Compound & Symmetry & System & Theory & Result \\
\hline
In2Al2NAs3 & Amm2 & Cd substituting for In (next to 2 As and 2 N), 12.5% Cd & hybrid DFT (HSE06) & density of states N(E) averaged over approximately E$_F$ ± 0.4 eV 0.208 states/eV per atom \\
TcKRb$_2$O$_4$(100) slab & I$\bar{4}$ & 9.5 Å thick layer & DFT (PBEsol) & surface energy γ 0.3 J m-2 \\
InBi & Cmce & neutral In interstitial, 32-atom cell & DFT (r2SCAN) & density of states N(E) averaged over approximately E$_F$ ± 0.4 eV 0.481 states/eV per atom \\
Sn$_2$Au$_3$Sb$_2$(110) slab & C2/m & 4.0 Å thick layer & vdW-DF3-opt1 & WF 4.4 eV \\